Simulation summary

formula & space group & method & average atomic basin volume of barium from Bader analysis [Å3] & average atomic basin volume of strontium from Bader analysis [Å3] & average atomic basin volume of platinum from Bader analysis [Å3] \\
\hline
BaSr3Pt & Pmn21 & r2SCAN+rVV10 & 46.1 & 42.3 & 58.4 \\